First-principles data

Crystal & Space group & Functional & Bulk modulus B$_{0}$ [GPa] \\
\hline
Hf$_{3}$Co$_{4}$Al & R-3m, No. 166 & HSE & 125 \\
In3Ga4PAs6 & R3m & PET-OMat-S (machine-learned potential) & 54 \\